DFT results

When Hf2Co12P7 in P-6 is calculated with DFT (r2SCAN), the D(E) averaged from about 0.4 eV below to about 0.4 eV above E$_F$ is 0.412 states/eV per atom, the DOS spin polarization near E$_F$ is 14.42 % and the largest local magnetic moment (spin contribution) is 1.258 μB.
We ran DFT (r2SCAN) on a neutral O vacancy (site 1 of 4) in Fe2P2O7 in P21/c (44-atom cell) and found that its average outward movement of the atoms coordinating the defect site is -0.425 angstrom and its maximum host-atom displacement is 0.609 angstrom.